{"formula": "amorphous SiO2 with 4.1 OH/nm²", "case": "(cyclopentadienyl)trimethoxohafnium adsorbed on a full inhibitor layer of acetic acid (bound by AcOH + OH* → C2H3O2* + H2O; 3.4 per nm²), less one molecule per cell,, 1.45 nm² supercell, gas pressure 10 Pa", "xc": "transition-state theory on r2SCAN+rVV10", "remark": "not checked against measurements; one patch of a glass that a learned potential made; the slab has a lower form; with estimated vibrations", "log10 of the equilibrium site occupancy (fraction of sites) by the intact molecule at 250 °C, neglecting reactions": -7.0}
{"formula": "amorphous Si3N4 with 4.3 NH2 and 4.3 NH per nm²", "case": "HCOOH adsorbed, 1.16 nm² cell, gas at 10 Pa", "xc": "transition-state theory on r2SCAN+rVV10", "remark": "not checked against measurements; one patch of a glass that a learned potential made; the slab has a lower form", "log10 of the equilibrium site occupancy (fraction of sites) by the intact molecule at 250 °C, neglecting reactions": -3.7}